Calculated properties

Calculations on a free-standing (101) film of 6 cation layers cut from tetragonal (P42/nmc) ZrO2 (indexed on a 3.6 × 3.6 × 5.2 Å cell, bare, doped with 2 Dy for Zr and 1 O vacancy per 45 Å² cell, dopants in the outermost cation layer) with PBEsol on r2SCAN+rVV10 geometries (remark: the same calculation in r2SCAN+rVV10 missed its lab check; the doped film is only metastable with the dopants in the middle) yield a segregation energy of dysprosium relative to the middle of the film, negative if favourable of -0.432 eV per Dy.